Calculated properties

Calculations on B₄NPAs₂ (space group P4̄m2) with HSE yield a calculated E_g (direct) of 1.254 eV.

Calculations on Hf₂PtS₃Se₃ (space group P3m1) with HSE yield a calculated E_g (direct) of 1.951 eV.